Simulation summary

O vacancy binding two H atoms in amorphous Ga-Zn-O (Ga:Zn = 5:1), averaged over sites by HSE06 (relaxed in HSE06) + transition-state theory with r2SCAN prefactors (remark: a learned potential made the glass; not checked against measurements) → log10 of the lowest-barrier hop's rate per second (charge 0, from two H on metals to one H on metal and a hydroxyl, at 100 °C) -5.4, log10 of the lowest-barrier hop's rate per second (charge 0, from two H on metals to one H on metal and a hydroxyl, at 250 °C) -0.1, log10 of the lowest-barrier hop's rate per second (charge 0, from two H on metals to one H on metal and a hydroxyl, at 400 °C) 2.9
gas-phase electron-impact dissociative ionization e + RuClBr3 → RuClBr2⁺ + Br + 2e by B2GP-PLYP-D3(BJ)//ωB97X-D3(BJ) (remark: not checked against measurements; a ground state's spin is unsure) → thermochemical threshold energy at 0 K 11.28 eV
the gas-phase dissociative ionization e⁻ + AlMe3(NMe3) → AlMe3 + NMe3⁺ + 2 e⁻ by PBE0-D3(BJ)//ωB97X-D3(BJ) (remark: not checked against measurements) → thermochemical threshold energy at 0 K 8.70 eV
F-terminated Si(100)-(2×1) (one F per dimer atom), etch step (*Si)2(*SiF)Si• + CH3Cl(g) → (*Si)2(*SiF)SiCl + CH3(g) (the dangling bond taking Cl from CH3Cl), cell area 1.18 nm² by HSE06-D3(BJ)//r2SCAN+rVV10 (remark: this method missed its lab check on barriers; semilocal DFT tends to lower or remove radicals' barriers) → activation barrier (from the adsorbed state) 0.45 eV, transition-state energy (relative to the separated reactants) 0.07 eV, reverse barrier (from the adsorbed products) 0.57 eV, overall barrier (largest rise from any state to a later one, desorption included) 0.45 eV
clean copper (111) surface, reaction toluidine → C7H8N* + H* (by N-H scission; toluidine = p-toluidine), surface cell area 0.88 nm² by optB88-vdW//r2SCAN+rVV10 (remark: r2SCAN+rVV10 missed its lab check on barriers) → activation barrier (from the adsorbed state) 1.65 eV, transition-state energy (relative to the separated reactants) 0.55 eV
NH3 on Mo(110) bearing a (2×1) half layer of O at threefold sites, adsorbed without dissociation, 0.89/nm² by rev-vdW-DF2 (remark: not checked against measurements) → adsorption energy (negative if bound) -1.10 eV
Σ21 (4-21)[11-2] symmetric tilt grain boundary in rock-salt ZrN by r2SCAN → radius of the largest interstitial hole, to the nearest nucleus 2.15 Å
Mo3Al (space group Pm-3n), (100) surface, outer planes as cut: Mo/AlMo2/Mo/AlMo2 at depths of 0.0/1.2/2.5/3.7 Å by RPBE//rev-vdW-DF2 (remark: not checked against measurements) → surface energy (at mid-range chemical potentials) 2.79 J/m²
bare m-ZrO2(-111) surface, C atom (in C3H9Si; bonded to 3 H and Si; one of 3 alike) of reacted SiMe3(NHSiMe3) (split into C3H9Si (on O) and C3H10NSi (on Zr)), 0.75 nm⁻² coverage by r2SCAN ΔSCF on r2SCAN+rVV10 geometries (remark: its lab check passed, but had no case like this; other products may be lower) → core-level C 1s binding energy (from the vacuum level of the adsorbate-free surface, calibrated to one measured line) 289.34 eV
perovskite SrTiO3 with 1 Ca for Ti and 1 O vacancy in 8 formula units, lowest arrangement found, stress-free, space group P1 by DD-PBE0 on r2SCAN+rVV10 geometries (remark: not checked against measurements) → calculated band gap 3.70 eV
the reactant complex of the gas-phase reaction MoCl5 + Si(NH2)4 → Mo(NH2)Cl4 + SiCl(NH2)3, doublet; second reactant: a molecular model of an amino group; surface modeled: silicon nitride by ωB97X-D3(BJ) → Si-Cl distance (bond that the reaction forms) 3.36 Å, Si-Cl Mayer bond order (bond that the reaction forms) 0.05
gaseous Ga(dmp), dmp: 3-dimethylaminopropyl by ωB97M-V//PBE0-D3(BJ) → ground-state spin multiplicity 1
SiMe3(OEt) adsorbed on bare Ru(0001), coverage 0.99 per nm², reacted: split into SiC4H11O (on Ru) and CH3 (on Ru), 1 Si-C bond opened by r2SCAN+rVV10 (remark: this method missed its lab check; other products may be lower) → reactive adsorption energy from the gas (negative if exothermic) -1.82 eV
gas-phase dissociative electron attachment e⁻ + SiMe2(SiH3) → SiMe2⁻ + SiH3 by r2SCAN-D4//ωB97X-D3(BJ) (remark: not checked against measurements) → thermochemical threshold energy at 0 K 1.80 eV
reaction Ir(C2H4)2(Cp)* + H* → Ir(C2H4)2* + CpH* on Al/Ir-terminated IrAl(110) by rev-vdW-DF2 (remark: this method missed its lab check; DFT didn't follow the whole path) → activation barrier from the separately adsorbed reactants 0.99 eV
thermal ALD of CoSi with Co(iPr-dad)2 precursor followed by SiH3Cl co-reactant on CoSi(100) (Co/Si termination), doses: 10 Pa for 2 s then 100 Pa for 10 s, with 5 s purges, iPr-dad: 1,4-diisopropyl-1,4-diazabutadiene by a mean-field microkinetic model on RPBE//rev-vdW-DF2 (worse than guessing on published processes) (remark: this model missed its lab check; growth from the precursor alone may be false; the model has no sink for the precursor's carbon, so any that stays limits growth; no growth of CoSi; that may be false, as this functional puts deposition too far uphill) → net Co growth per cycle (400 °C) 0.00 atoms/nm², net Si growth per cycle (400 °C) 0.00 atoms/nm²